Calculated properties

With Tersoff (force field), we obtain for GeSi4 (R-3m) a volume per atom of 20.5 Å3/atom.